First-principles data

| formula | symmetry | case | theory | remark | result | observed |
|---|---|---|---|---|---|---|
| Nb<sub>9</sub>Te<sub>16</sub>Se<sub>2</sub> | Cm | middle dopant–dopant configuration | CHGNet 0.3.0 (machine-learned potential) | doubtful: it relaxed to a cell whose proportions differ from the given one's by over 8% | interaction energy of the pair (negative for attraction) 0.115 eV | - |
| (100) Cu<sub>8</sub>P surface | I4/mmm | film thickness 7.6 Å | vdW-DF2 | doubtful | work function 4.65 eV | - |
| Pd3Al | I4/mcm | neutral Al vacancy, 32-atom cell, Al-rich | PBEsol | - | formation energy 4.05 eV | - |
| AgMnO<sub>2</sub> | C2/m | - | PBEsol | not the ground state | magnetic moment 0.99 μB/atom | - |
| silicon diselenide | P2<sub>1</sub>/c | Bi<sub>Se</sub> defect (site 2 of 4), 1 of 16 replaced | HISS | - | computed gap between filled and empty levels 1.362 eV; net spin moment of the cell 1 μB; largest spin moment on one atom 0.338 μB | - |
| Ca<sub>2</sub>CdI<sub>6</sub> | P-31m | two-dimensional (2D) nanosheet, 2L | rVV10 | - | ionization potential 6.66 eV | - |
| In<sub>3</sub>Al<sub>2</sub>P<sub>4</sub>As | C2 | - | PBEsol | doubtful | mean electronic relative permittivity 10.25; long-wavelength refractive index (mean over directions) 3.201 | - |
| WAl<sub>12</sub> | Im-3 | Ir<sub>W</sub> defect, 1 of 4 replaced | rev-vdW-DF2 | doubtful | density of states within about 0.4 eV of the Fermi level 0.292 states/eV per atom | - |
| Ca<sub>6</sub>VS<sub>7</sub>O | I4mm | - | r2SCAN | doubtful: it includes the strain energy of another functional's geometry | energy of mixing from Ca6VO8 and Ca6VS8 in the Fm-3m structure 1.320 meV/atom | - |
| Sc<sub>3</sub>Pd<sub>7</sub> | P-1 | Cd<sub>Pd</sub> defect (site 4 of 4), 1 of 21 replaced | vdW-DF3-opt2 | - | density of states within about 0.4 eV of the Fermi level 0.311 states/eV per atom | - |
| La2Ir4AlSn3 | P-4m2 | Ge substituting for Al, 1 in 4 | PET-OMAD-S (machine-learned potential) | - | substitution energy 0.32 eV | - |
| (110) HfPdZn<sub>4</sub> surface | P4/mmm | film thickness 10.6 Å | HSE06 | - | work function 4.28 eV | - |
| (100) Ca<sub>6</sub>Mg<sub>5</sub>Al surface | Immm | film thickness 8.2 Å | MVS | - | density of states within about 0.2 eV of the Fermi level 0.739 states/eV per atom | - |
| cobalt monoboride | Pnma | - | OFR2 | - | computed band gap 0.00 eV | band gap 0 eV (a metal, no gap) |
| Cs<sub>2</sub>K<sub>2</sub>HgSb<sub>2</sub> | R-3m | - | HISS | - | electron effective mass 0.29 m_e | - |
| TiAl3-type Pd<sub>3</sub>In | I4/mmm | Cu<sub>In</sub> defect, 1 of 8 replaced | r²SCAN+rVV10 | - | density of states within about 0.4 eV of the Fermi level 0.654 states/eV per atom | - |